DFT results

Ge3Ti2Zn (space group No. 38)
functional: PET-OMat-S (machine-learned potential)
G_VRH: 66.85 GPa
Hill-averaged Young's modulus: 165.5 GPa
Poisson's ratio ν_H in the Hill approximation: 0.238
isotropic aggregate V_P: 5.450 km s⁻¹
isotropic aggregate V_S: 3.197 km s⁻¹
θ_D^el: 418.4 K

TlFeSe2 (space group C2/m), (100) surface, 10.3 Å film
functional: PBEsol
remark: not the ground state; doubtful
electron work function: 4.02 eV

TiRhPdGa (space group I-4m2), Pb substituting for Ga, 1 in 8
functional: r²SCAN+SOC
density of states N(E) averaged over approximately E_F ± 0.4 eV: 0.556 states/eV per atom

BaS2Se2Sr5Te2 (space group No. 6)
functional: SevenNet-0 (machine-learned potential)
E_form: -1.96 eV per atom

AlCNbZr (space group No. 186), substitutional Mo on the Nb site (MoNb), 1 in 8
functional: PBEsol+DMFT
largest lasting magnetic moment of any d shell in the paramagnetic regime: 0.094 Bohr magnetons
max. d-shell μ_inst: 1.759 Bohr magnetons

LuS2 (space group No. 12)
functional: r2SCAN
θ_D^el: 296.6 K

MoTi (space group No. 59), (0 1 0) face, 6.7 Å film
functional: r2SCAN
E_surf: 2.50 J m-2

ordered Sc0.75In0.125Al0.125N (space group No. 8), neutral Sc vacancy (VSc) (site 5 of 6), 32-atom cell, from the pure elements
functional: PBEsol
formation energy: 9.52 eV

PdZn3 (space group No. 221)
functional: r2SCAN
lattice parameter along the a axis: 3.819 Å
crystal density: 9.021 g/cc
nearest-neighbor distance averaged over all atoms: 2.700 Å
minimum interatomic distance: 2.700 Å

Cr5W (space group No. 12), (1 0 0) face, 8.6 Å film
functional: AM05
remark: doubtful: it includes the strain energy of another functional's geometry
E_surf: 3.85 J m-2

Nb3Au2 (space group I4/mmm), Sb substituting for Au, 1 in 10
functional: optB88-vdW
density of states N(E) averaged over approximately E_F ± 0.4 eV: 0.622 states/eV per atom

Ag2SrTe2 (space group No. 164), neutral Sr self-interstitial (Sr(i)), 45-atom cell
functional: PBEsol
largest host-atom relaxation distance: 2.098 Å

MgHfN2 (space group R-3m)
functional: r2SCAN
V/N: 11.1 Å³/atom

HfIrPtNi (space group Pmmm), Fe substituting for Pt, 1 in 8
functional: optPBE-vdW
remark: doubtful: it includes the strain energy of another functional's geometry
substitution energy E_sub: 1.28 eV

AgCa3Pd2 (space group No. 123), substitutional Cu on the Ag site (CuAg), 1 in 4
functional: HSE06
density of states N(E) averaged over approximately E_F ± 0.4 eV: 0.325 states/eV per atom

φ-AgIn2, substitutional Be on the In site (BeIn), 1 in 16
functional: PBEsol
density of states N(E) averaged over approximately E_F ± 0.4 eV: 0.363 states/eV per atom